Crystal	Case	Functional	Remark	Result
Pd at the fcc Cu Σ27(115)[1-10] symmetric tilt grain boundary	solute swapped for a Cu atom 2.0 Å from the plane of the boundary, one per 1.00 nm² of boundary area	r²SCAN	this method missed its lab check	solute segregation energy, referenced to a substitutional site in bulk Cu (negative values favour segregation) -0.07 eV
Hf at the coincidence heterointerface formed by Ta-terminated trigonal Ta2N(0001) and Cu(111)	1 solute per 0.72 nm², 13:9 surface unit cell match, twist angle 13.9°, Ta2N strain -1.2% and -1.2%	r²SCAN	not checked against measurements; an idealized interface, with no sites tried inside the Ta2N	minimum segregation energy over all sites, relative to a substitutional site in bulk Cu (negative if bound) -0.30 eV